Crystal  Space group  System  Theory  Remark  Result
Sn3PtBa  I4mm  -  r2SCAN+rVV10  -  density of states within about 0.2 eV of the Fermi energy 0.316 states/eV per atom
Ti4O  Pm-3m  -  WC  -  density of states within about 0.2 eV of the Fermi energy 0.800 states/eV per atom
Cd2LaCa  Fm-3m  -  HSE06  -  density of states within about 0.2 eV of the Fermi energy 0.549 states/eV per atom; Fermi-surface average of vF 5.956 10⁵ m/s
epsilon-elemental iron  -  -0.75% biaxial strain parallel to (11-20)  r2SCAN-L  -  density of states within about 0.2 eV of the Fermi energy 1.233 states/eV per atom; Fermi-surface average of vF 3.643 10⁵ m/s; ΔE vs. the undeformed cell 2.729 meV atom⁻¹; direction-averaged in-plane stress σip (positive for tension) -4.902 GPa
AgSn2  Fm-3m  +1.6% biaxial strain in the (111) plane, other dimensions held  r²SCAN  doubtful  density of states within about 0.2 eV of the Fermi energy 0.512 states/eV per atom; Fermi-surface average of vF 10.66 10⁵ m/s
Ge4C  R3m  +1% biaxial strain parallel to (0001)  r2SCAN+SOC  -  density of states within about 0.2 eV of the Fermi energy 0.087 states/eV per atom; ΔE vs. the undeformed cell 2.261 meV atom⁻¹; direction-averaged in-plane stress σip (positive for tension) 1.939 GPa
BaO2 (barium dioxide)  I4_1/amd  -  PBEsol  doubtful: a missing or small moment may come from starting with too little spin, or none  density of states within about 0.2 eV of the Fermi energy 1.336 states/eV per atom; energy relative to the I4/mmm phase 984.6 meV atom⁻¹
InMn  P6/mmm  -  AM05  -  density of states within about 0.2 eV of the Fermi energy 1.057 states/eV per atom; spin polarization near the Fermi level -54.10 %; largest on-site spin moment 2.795 μ_B
C11b PdTi2  -  -2.25% uniaxial strain parallel to [100]  MS1  -  density of states within about 0.2 eV of the Fermi energy 0.620 states/eV per atom; Fermi-surface average of vF 4.299 10⁵ m/s; ΔE vs. the undeformed cell 3.974 meV atom⁻¹; uniaxial tensile stress (negative in compression) -3.580 GPa
Sr2NiSi3  Pmm2  -  r2SCAN+rVV10  -  density of states within about 0.2 eV of the Fermi energy 0.365 states/eV per atom
SnHfS2Te2  P3m1  -  rVV10  -  density of states within about 0.2 eV of the Fermi energy 0.277 states/eV per atom; GH 12.41 GPa; VRH Young's modulus 32.99 GPa; C11 73.79 GPa; C12 36.11 GPa; C13 19.01 GPa
IrLaP  I4_1md  -  HSE06  -  density of states within about 0.2 eV of the Fermi energy 0.425 states/eV per atom
FeNb5  P4/mmm  -0.8% biaxial strain parallel to (001)  HISS  -  density of states within about 0.2 eV of the Fermi energy 0.731 states/eV per atom; spin polarization near the Fermi level 14.61 %; largest on-site spin moment 2.840 μ_B; ΔE vs. the undeformed cell 1.598 meV atom⁻¹; direction-averaged in-plane stress σip (positive for tension) -1.939 GPa
IrWO4  Cmmm  -  mBEEF  -  density of states within about 0.2 eV of the Fermi energy 0.235 states/eV per atom
Ni3C (trinickel carbide)  R-3c  +2% strain along [11-20], no Poisson relaxation  HSEsol  -  density of states within about 0.2 eV of the Fermi energy 0.357 states/eV per atom; ΔE vs. the undeformed cell 3.407 meV atom⁻¹; uniaxial tensile stress (negative in compression) 5.872 GPa
Ge5Si2C  P3m1  -0.75% uniaxial strain parallel to [11-20]  WC  -  density of states within about 0.2 eV of the Fermi energy 0.088 states/eV per atom
La2Si3  Imm2  -  PBEsol  -  density of states within about 0.2 eV of the Fermi energy 0.376 states/eV per atom; direction-averaged ωp 1.688 eV
NiTi3N  Cmcm  fixed Zr3NiN cell  optB88-vdW  -  density of states within about 0.2 eV of the Fermi energy 0.919 states/eV per atom
Cu2HgSnSTe3  Cm  -  r²SCAN  -  density of states within about 0.2 eV of the Fermi energy 0.062 states/eV per atom
Ga2LaBaO6  Fm-3m  -  LDA (VWN)  -  density of states within about 0.2 eV of the Fermi energy 0.923 states/eV per atom
SrPt2GaAl  I-4m2  -  LAK  -  density of states within about 0.2 eV of the Fermi energy 0.420 states/eV per atom
MoV  Cmm2  fixed NbMo cell  MS2  -  density of states within about 0.2 eV of the Fermi energy 1.149 states/eV per atom
AlCu2Co2  I4/mmm  -  MS0  -  density of states within about 0.2 eV of the Fermi energy 0.261 states/eV per atom; spin polarization near the Fermi level 28.16 %; largest on-site spin moment 1.447 μ_B
Be2Nb  P6/mmm  -  LDA  -  density of states within about 0.2 eV of the Fermi energy 0.370 states/eV per atom; Fermi-surface average of vF 4.893 10⁵ m/s
Sc2SbBi  P63/mmc  at 2 GPa  r2SCAN+SOC  -  density of states within about 0.2 eV of the Fermi energy 0.207 states/eV per atom
SnHgSe  Cmme  (001) plane strained biaxially by +2%, remaining dimensions unchanged  r2SCAN+rVV10  -  density of states within about 0.2 eV of the Fermi energy 0.112 states/eV per atom; direction-averaged in-plane stress σip (positive for tension) 2.075 GPa
Ta2TiN  P4/nmm  -  WC  -  density of states within about 0.2 eV of the Fermi energy 0.605 states/eV per atom
NiPdGeSi  Pmn2_1  -  HSE03+SOC  doubtful  density of states within about 0.2 eV of the Fermi energy 0.255 states/eV per atom
V2CGa  R-3m  -  optB86b-vdW  -  density of states within about 0.2 eV of the Fermi energy 0.626 states/eV per atom; Fermi-surface average of vF 3.132 10⁵ m/s
GaAg2CaGe  I4mm  -  r²SCAN  -  density of states within about 0.2 eV of the Fermi energy 0.408 states/eV per atom; GH 24.30 GPa; VRH Young's modulus 65.49 GPa; C11 105.9 GPa; C12 36.88 GPa; C13 64.84 GPa
Al2In2N2PAs  Pmm2  +1% biaxial strain in the (100) plane  PBEsol  -  density of states within about 0.2 eV of the Fermi energy 0.227 states/eV per atom; ΔE vs. the undeformed cell 1.420 meV atom⁻¹; direction-averaged in-plane stress σip (positive for tension) 1.260 GPa
PtRuCaSi2  I-4m2  -  LDA (VWN)  -  density of states within about 0.2 eV of the Fermi energy 0.314 states/eV per atom